DFT results

GGA-PBEsol run on monoclinic MgAs₃P (space group Pc) finished: speed of sound (shear waves, polycrystal) = 2.586 km/s, elastic Debye temperature θD = 305.2 K
GGA-PBEsol run on LuScSi2O7 (space group C2) finished: speed of sound (shear waves, polycrystal) = 3.727 km/s, elastic Debye temperature θD = 542.3 K
PET-OMat-S (machine-learned potential) run on tetragonal Sc₆Co₃NiZn₂ (space group I4mm) finished: speed of sound (shear waves, polycrystal) = 2.796 km/s, elastic Debye temperature θD = 365.5 K
SevenNet-0 (machine-learned potential) run on Ca2ThTeS3 (space group Amm2) finished: speed of sound (shear waves, polycrystal) = 2.011 km/s, elastic Debye temperature θD = 216.6 K
GGA-PBEsol run on tetragonal Hg₄RhNi (space group I4/mmm) finished: speed of sound (shear waves, polycrystal) = 1.821 km/s, elastic Debye temperature θD = 223.4 K
PET-MAD-S 1.6 (machine-learned potential) run on monoclinic Al₃GaSnAs₂Se (space group Cm) finished: speed of sound (shear waves, polycrystal) = 2.822 km/s, elastic Debye temperature θD = 320.3 K
MACE-MPA-0 (machine-learned potential) run on triclinic LaYO₄ (space group P1) finished: speed of sound (shear waves, polycrystal) = 2.758 km/s, elastic Debye temperature θD = 376.3 K
LDA run on orthorhombic Y₂Se₂Te (space group Immm) finished: speed of sound (shear waves, polycrystal) = 2.158 km/s, elastic Debye temperature θD = 230.7 K
PET-OMat-S (machine-learned potential) run on monoclinic BaSr₂NiO₄ (space group C2/c) finished: speed of sound (shear waves, polycrystal) = 2.649 km/s, elastic Debye temperature θD = 341.6 K
MACE-MPA-0 (machine-learned potential) run on monoclinic CoIr₃Pt₈ (space group C2/m) finished: speed of sound (shear waves, polycrystal) = 2.203 km/s, elastic Debye temperature θD = 299.0 K
GGA-PBEsol run on Ba3SrO8 (space group Imm2) finished: speed of sound (shear waves, polycrystal) = 1.802 km/s, elastic Debye temperature θD = 224.7 K
MACE-MPA-0 (machine-learned potential) run on rhombohedral Zn₂HfSnO₆ (space group R3) finished: speed of sound (shear waves, polycrystal) = 2.149 km/s, elastic Debye temperature θD = 317.0 K
LDA run on orthorhombic GaVO₄ (space group Cmcm) finished: speed of sound (shear waves, polycrystal) = 3.649 km/s, elastic Debye temperature θD = 540.8 K
GGA-PBEsol run on orthorhombic ordered Nb₀.₅Ta₁.₅Si (space group Fmm2) finished: speed of sound (shear waves, polycrystal) = 3.081 km/s, elastic Debye temperature θD = 406.8 K
HSE12s run on monoclinic SnPbC₃Si₃ (space group Pm) finished: speed of sound (shear waves, polycrystal) = 2.637 km/s, elastic Debye temperature θD = 346.8 K
PET-OMAD-S (machine-learned potential) run on monoclinic Ag₂ZnGeSe₃S (space group Cm) finished: speed of sound (shear waves, polycrystal) = 1.815 km/s, elastic Debye temperature θD = 212.9 K
GGA-PBEsol run on rhombohedral Rh₂Cu₃ (space group R3̄m) finished: speed of sound (shear waves, polycrystal) = 2.687 km/s, elastic Debye temperature θD = 379.6 K
GGA-PBEsol run on orthorhombic CdZn₂HgSTe₃ (space group Amm2) finished: speed of sound (shear waves, polycrystal) = 1.710 km/s, elastic Debye temperature θD = 187.0 K
PET-OMat-S (machine-learned potential) run on Ti6Li2ZnSn3 (space group C2/m) finished: speed of sound (shear waves, polycrystal) = 2.941 km/s, elastic Debye temperature θD = 375.9 K
GGA-PBEsol run on RhPt4Au4 (space group I4/mmm) finished: speed of sound (shear waves, polycrystal) = 1.645 km/s, elastic Debye temperature θD = 221.2 K
PET-OMAD-S (machine-learned potential) run on triclinic AgAlSiTeSe₃ (space group P1) finished: speed of sound (shear waves, polycrystal) = 1.985 km/s, elastic Debye temperature θD = 224.2 K
r²SCAN run on tetragonal Ga₄PAs₂Sb (space group P4̄2m) finished: speed of sound (shear waves, polycrystal) = 2.982 km/s, elastic Debye temperature θD = 343.3 K
rigid-ion Morse (force field) run on orthorhombic BaSr₂O₃ (space group Cmcm) finished: speed of sound (shear waves, polycrystal) = 2.460 km/s, elastic Debye temperature θD = 309.4 K
PET-OMat-S (machine-learned potential) run on triclinic InBiSbTe (space group P1̄) finished: speed of sound (shear waves, polycrystal) = 1.330 km/s, elastic Debye temperature θD = 136.5 K